(100)-oriented TiO₂/SnO₂ superlattice in the rutile structure, 1 and 3 cation planes in turn, stress-free, space group P2, the ideal rutile cell's axes, single domain at 0 K and fixed strain
functional: r2SCAN+rVV10 with PBEsol's Born charges and ε∞
remark: this method missed its lab check; undoped rutile TiO2 comes out much too soft
mean static permittivity: 17.4
static permittivity normal to the layers: 15.1
static permittivity along a: 15.1
static permittivity along b: 16.8
static permittivity along c: 20.2

(001) MgO/CaO superlattice in the rock-salt structure, 1 and 1 cation planes in turn, stress-free, space group P4/mmm, pseudocubic axes a ≤ b, single domain at 0 K and fixed strain
functional: r2SCAN+rVV10 with PBEsol's Born charges and ε∞
remark: not checked against measurements; r2SCAN+rVV10 misses the rise in permittivity seen in real (Be,Mg)O films
mean static permittivity: 41.6
static permittivity normal to the layers: 51.3
static permittivity along a: 36.8
static permittivity along b: 36.8
static permittivity along c: 51.3

HfO₂:Mg (3.12 cat%) in the monoclinic P21/c phase with compensating V_O on 1.56% of sites, clamped to the polar phase's (111) plane at -2% biaxial strain, in its own lowest orientation, one quasi-random Hf31MgO63 cell
functional: r²SCAN
remark: not checked against measurements; the monoclinic phase is strongly distorted
mean static permittivity (at fixed strain): 20.3
static permittivity normal to the film (at fixed strain, with its long axis at about 55° to the film's normal, its twofold axis at about 55° to the film's normal and the normal within its acute angle): 19.5
mean optical permittivity: 4.48
lowest principal static permittivity (at fixed strain): 14.7
middle principal static permittivity (at fixed strain): 19.8
highest principal static permittivity (at fixed strain): 26.2

Hf₀.₅Zr₀.₅O₂:Sr (3.12 cat%) in the monoclinic P21/c phase with compensating V_O on 1.56% of sites, clamped to the polar phase's (111) plane at +1% biaxial strain, in its own lowest orientation, one quasi-random Zr16Hf15SrO63 cell
functional: PBEsol
remark: not checked against measurements
mean static permittivity (at fixed strain): 20.7
static permittivity normal to the film (at fixed strain, with its long axis at about 55° to the film's normal, its twofold axis at about 55° to the film's normal and the normal within its obtuse angle): 22.2
mean optical permittivity: 5.27
lowest principal static permittivity (at fixed strain): 17.9
middle principal static permittivity (at fixed strain): 21.4
highest principal static permittivity (at fixed strain): 22.7

monoclinic (P21/c) Hf0.5Zr0.5O2 with Y on 6.25% of the cation sites and compensating vacancies on 1.56% of the O sites, clamped to the polar phase's (001) plane at -2% biaxial strain, in its own lowest orientation, one quasi-random Hf15Zr15Y2O63 cell
functional: r²SCAN
remark: not checked against measurements
mean static permittivity (at fixed strain): 17.6
static permittivity normal to the film (at fixed strain, with its long axis along the film's normal and its twofold axis in the film's plane): 15.5
mean optical permittivity: 4.64
lowest principal static permittivity (at fixed strain): 15.1
middle principal static permittivity (at fixed strain): 18.5
highest principal static permittivity (at fixed strain): 19.2

Pca2₁ Hf₀.₅Zr₀.₅O₂ with La on 6.25% and P on 6.25% of the cation sites, stress-free, one quasi-random Hf14Zr14La2P2O64 cell
functional: LDA
remark: the polar phase is strongly distorted; a more distorted form of the stress-free polar phase is lower; linear only in small fields
mean static permittivity (at fixed strain): 36.5
static permittivity along the long axis a (at fixed strain): 22.6
static permittivity along b (at fixed strain): 30.9
static permittivity along the polar axis c (at fixed strain): 56.0

tetragonal (P42/nmc) ZrO2 with Ce on 18.8% of the cation sites, stress-free, one quasi-random Zr26Ce6O64 cell
functional: PBEsol
remark: the same calculation in r2SCAN+rVV10 missed its lab check
mean static permittivity (at fixed strain): 46.4
lowest principal static permittivity (at fixed strain): 24.6
middle principal static permittivity (at fixed strain): 55.1
highest principal static permittivity (at fixed strain): 59.4

PbTiO₃ (perovskite), (001) film at -2% biaxial strain, space group P4mm, pseudocubic axes a ≤ b, single domain at 0 K and fixed strain
functional: LDA
remark: the same calculation in r2SCAN+rVV10 missed its lab check; the cell is polar, so this may be a frozen ferroelectric's response
mean static permittivity: 99.8
static permittivity normal to the film: 30.1
static permittivity along a: 135
static permittivity along b: 135
static permittivity along c: 30.1

polar orthorhombic (Pca21) ZrO2 with La on 3.12% of the cation sites, Gd on 3.12% of the cation sites and compensating vacancies on 1.56% of the O sites, stress-free, one quasi-random Zr30LaGdO63 cell
functional: LDA
mean static permittivity (at fixed strain): 25.2
static permittivity along the long axis a (at fixed strain): 21.7
static permittivity along b (at fixed strain): 26.4
static permittivity along the polar axis c (at fixed strain): 27.4

Ge-substituted Hf₀.₅Zr₀.₅O₂ with the tetragonal P42/nmc structure and an Ge cation fraction of 3.12%, stress-free, one quasi-random Zr16Hf15GeO64 cell
functional: PBEsol
remark: the same calculation in r2SCAN+rVV10 missed its lab check; functionals disagree widely
mean static permittivity (at fixed strain): 51.3
lowest principal static permittivity (at fixed strain): 20.1
middle principal static permittivity (at fixed strain): 66.4
highest principal static permittivity (at fixed strain): 67.6

ZrO₂:Tb (6.25 cat%) in the monoclinic P21/c phase with compensating V_O on 1.56% of sites, stress-free, one quasi-random Zr30Tb2O63 cell
functional: r²SCAN
mean static permittivity (at fixed strain): 19.8
lowest principal static permittivity (at fixed strain): 16.8
middle principal static permittivity (at fixed strain): 20.5
highest principal static permittivity (at fixed strain): 22.2

cation–anion co-doped tetragonal Hf₀.₅Zr₀.₅O₂ (P42/nmc) with La on 3.12% of cation sites and F on 1.56% of anion sites, stress-free, one quasi-random Zr16Hf15LaO63F cell
functional: HSE06
remark: the same calculation in r2SCAN+rVV10 missed its lab check; the tetragonal cell is distorted, and is tetragonal only on average; functionals disagree widely
mean static permittivity (at fixed strain): 36.4
lowest principal static permittivity (at fixed strain): 18.6
middle principal static permittivity (at fixed strain): 39.8
highest principal static permittivity (at fixed strain): 50.8